Computed values

At the MACE-MPA-0 (machine-learned potential) level, rutile MoO$_2$(001) (6.4 Å thick film) (remark: doubtful: the cells may differ in a second way, such as a distortion that only some of them made, so their differences needn't come from the stated change) shows a surface energy of 1.49 J/m2.

According to DFT (LDA), tetragonal Al1 Co2 Pt1(100) in I4/mmm, No. 139 (9.1 Å thick film) (remark: doubtful: it includes the strain energy of another functional's geometry) has a surface energy of 2.55 J/m2.

At the DFT-PBE level, the (110) surface of beta-cristobalite SiO2 in I-42d (7.1 Å film) (remark: doubtful: it includes the strain energy of another functional's geometry) shows a surface energy of 1.88 J/m2. When SiO2 (amorphous) is measured, the mean surface energy is 0.26 J/m² (siloxane (Si-O-Si) surface).

According to rigid-ion Morse (force field), monoclinic ordered Zr$_{0.5}$Ti$_{0.5}$O$_2$(001) in P2/c, No. 13 (10.2 Å thick film) has a surface energy of 1.44 J/m2.

At the DFT (LDA) level, the (001) surface of rock-salt VC in Fm-3m (18.5 Å film) (remark: doubtful: it includes the strain energy of another functional's geometry) shows a surface energy of 1.79 J/m2. As measured, VC (Fm-3m) has a mean surface energy of 1.35 J/m².

At the MACE-MPA-0 (machine-learned potential) level, trigonal Ag1 In1 Ni1(11$\bar{2}$0) in P3m1, No. 156 (6.6 Å thick film) shows a surface energy of 0.78 J/m2.

According to DFT-PBE, tetragonal Fe1 Mn1 Ni2(100) in I$\bar{4}$m2, No. 119 (3.6 Å thick film) has a surface energy of 1.94 J/m2.

According to optB88-vdW, orthorhombic Cu1 Hf2 Ni1(010) in Amm2, No. 38 (8.1 Å thick film) (remark: doubtful: it includes the strain energy of another functional's geometry) has a surface energy of 2.01 J/m2.

At the DFT-PBE level, tetragonal Al2 Ni1 Ta1(100) in I$\bar{4}$m2, No. 119 (3.8 Å thick film) (remark: doubtful: it includes the strain energy of another functional's geometry) shows a surface energy of 1.69 J/m2.

At the EAM (force field) level, rhombohedral Al1 Au4(10$\bar{1}$1) in R$\bar{3}$m, No. 166 (7.7 Å thick film) shows a surface energy of 1.07 J/m2.

At the DFT-PBEsol level, monoclinic ordered W$_{0.5}$Mo$_{0.5}$(100) in C2/m, No. 12 (8.9 Å thick film) shows a surface energy of 3.34 J/m2.

At the DFT-PBEsol level, WC-type NbN(11$\bar{2}$0) in P$\bar{6}$m2, No. 187 (7.3 Å thick film) shows a surface energy of 3.21 J/m2.